Simulation summary

In2MoO6 (P42/mnm), interstitial H (H_i) by r2SCAN with HSE06 band edges (remark: further charges may be stable; Its formation energy is below zero at every Fermi level, so either the crystal takes up this defect in bulk, or a competing phase that would limit it isn't listed) => zero phonon line (hole capture at charge 0) 2.14 eV, relaxation energy (hole capture at charge 0) 0.57 eV, mean phonon energy (hole capture at charge 0) 82 meV, lower bound on the Huang Rhys factor (hole capture at charge 0) 6.9, classical barrier to nonradiative capture (hole capture at charge 0) 1.09 eV, emission peak if radiative (hole capture at charge 0) 1.57 eV
geikielite (MgTiO3) (R-3), interstitial H by r2SCAN with HSE06 band edges => zero phonon line (hole capture at charge 0) 4.14 eV, relaxation energy (hole capture at charge 0) 0.98 eV, mean phonon energy (hole capture at charge 0) 75 meV, lower bound on the Huang Rhys factor (hole capture at charge 0) 13.1, classical barrier to nonradiative capture (hole capture at charge 0) 2.52 eV, emission peak if radiative (hole capture at charge 0) 3.15 eV